We ran r2SCAN+U on triclinic Li4CrNbW2O12 (P1) and found that its nearest neighbours (W–O) is 1.81 Å, its nearest neighbours (Nb–O) is 1.85 Å, its nearest neighbours (Li–O) is 1.94 Å and its nearest neighbours (Cr–O) is 1.97 Å.
We ran r2SCAN+rVV10 on RbK2RhCl6 (Pmmn) and found that its nearest neighbours (Rh–Cl) is 2.34 Å, its nearest neighbours (K–Cl) is 3.09 Å and its nearest neighbours (Rb–Cl) is 3.13 Å.
We ran r2SCAN on rhombohedral lithium osmium oxide LiOsO3 (R-3c) and found that its nearest neighbours (Li–O) is 1.91 Å and its nearest neighbours (Os–O) is 1.94 Å.
When YRhAgIn (F-43m) is calculated with r2SCAN, the nearest neighbours (Rh–In) is 2.94 Å, the nearest neighbours (Y–Ag) is 2.94 Å and the nearest neighbours (Y–Rh) is 2.94 Å.
When trigonal K3V(PO4)2 (P-3m1) is calculated with r2SCAN+U, the nearest neighbours (P–O) is 1.51 Å, the nearest neighbours (V–O) is 2.02 Å and the nearest neighbours (K–O) is 2.58 Å.
When CsSmSiS4 (P212121) is calculated with r2SCAN+rVV10, the nearest neighbours (Si–S) is 2.10 Å, the nearest neighbours (Sm–S) is 2.83 Å and the nearest neighbours (Cs–S) is 3.43 Å.
When Fe5O7F3 (Pmn21) is calculated with r2SCAN+U, the nearest neighbours (Fe–O) is 1.86 Å and the nearest neighbours (Fe–F) is 2.06 Å.
We ran r2SCAN+U on triclinic potassium manganese oxide K4MnO4 (P-1) and found that its nearest neighbours (Mn–O) is 1.78 Å and its nearest neighbours (K–O) is 2.60 Å.
When tetragonal K3Mn2Br5Cl2 (I4/mmm) is calculated with r2SCAN+U+rVV10, the nearest neighbours (Mn–Cl) is 2.44 Å, the nearest neighbours (Mn–Br) is 2.66 Å, the nearest neighbours (K–Cl) is 3.03 Å and the nearest neighbours (K–Br) is 3.40 Å.
We ran r2SCAN on orthorhombic tantalum tungsten boride Ta3W3B4 (Amm2) and found that its nearest neighbours (B–B) is 1.91 Å, its nearest neighbours (W–B) is 2.40 Å and its nearest neighbours (Ta–B) is 2.42 Å.
When cubic intermetallic Ni2IrGa (F-43m) is calculated with r2SCAN, the nearest neighbours (Ni–Ga) is 2.52 Å, the nearest neighbours (Ni–Ir) is 2.52 Å and the nearest neighbours (Ni–Ni) is 2.52 Å.
We ran r2SCAN+rVV10 on C26H36N2O2 (P-1) and found that its nearest neighbours (H–O) is 1.01 Å, its nearest neighbours (C–H) is 1.09 Å, its nearest neighbours (C–O) is 1.36 Å, its nearest neighbours (C–C) is 1.39 Å and its nearest neighbours (C–N) is 1.47 Å.
When triclinic francium bismuth sulfide FrBi2S4 (P-1) is calculated with r2SCAN+rVV10, the nearest neighbours (S–S) is 2.08 Å, the nearest neighbours (Bi–S) is 2.56 Å and the nearest neighbours (Fr–S) is 3.52 Å.
We ran r2SCAN+rVV10 on C15H10Cl3HgN3O (P-1) and found that its nearest neighbours (N–H) is 1.02 Å, its nearest neighbours (C–H) is 1.08 Å, its nearest neighbours (C–O) is 1.23 Å, its nearest neighbours (C–N) is 1.32 Å, its nearest neighbours (C–C) is 1.37 Å and its nearest neighbours (C–Cl) is 1.74 Å.
When triclinic C16H14N2O2 (P-1) is calculated with r2SCAN+rVV10, the nearest neighbours (H–O) is 1.01 Å, the nearest neighbours (C–H) is 1.08 Å, the nearest neighbours (C–N) is 1.29 Å, the nearest neighbours (C–O) is 1.34 Å and the nearest neighbours (C–C) is 1.38 Å.
When orthorhombic intermetallic Cr5Mn (Cmmm) is calculated with r2SCAN, the nearest neighbours (Cr–Cr) is 2.58 Å and the nearest neighbours (Cr–Mn) is 2.59 Å.
When BaPt4Al4 (I4/m) is calculated with r2SCAN, the nearest neighbours (Pt–Al) is 2.48 Å and the nearest neighbours (Ba–Pt) is 3.28 Å.
When Nb3O7F (Pnma) is calculated with r2SCAN, the nearest neighbours (Nb–O) is 1.78 Å and the nearest neighbours (Nb–F) is 2.17 Å.
When monoclinic Sc6C3As (P21/m) is calculated with r2SCAN, the nearest neighbours (Sc–C) is 2.22 Å and the nearest neighbours (Sc–As) is 2.74 Å.
We ran r2SCAN on triclinic Cu6Zn3As4S12 (P1) and found that its nearest neighbours (As–S) is 2.24 Å, its nearest neighbours (Cu–S) is 2.26 Å and its nearest neighbours (Zn–S) is 2.31 Å.
We ran r2SCAN on hexagonal tantalum niobium gallium carbide TaNbGaC (P-6m2) and found that its nearest neighbours (Ta–C) is 2.17 Å, its nearest neighbours (Nb–C) is 2.19 Å, its nearest neighbours (Ta–Ga) is 2.81 Å and its nearest neighbours (Nb–Ga) is 2.83 Å.
When orthorhombic Y3PSe2 (Immm) is calculated with r2SCAN, the nearest neighbours (Y–P) is 2.75 Å and the nearest neighbours (Y–Se) is 2.86 Å.
When orthorhombic barium bismuth tin sulfide Ba2BiSnS5 (Cmc21) is calculated with r2SCAN+rVV10, the nearest neighbours (Sn–S) is 2.44 Å, the nearest neighbours (Bi–S) is 2.57 Å and the nearest neighbours (Ba–S) is 3.14 Å.
We ran r2SCAN on monoclinic barium lanthanum ruthenium oxide Ba2LaRu3O12 (C2/m) and found that its nearest neighbours (Ru–O) is 1.73 Å, its nearest neighbours (La–O) is 2.48 Å and its nearest neighbours (Ba–O) is 2.51 Å.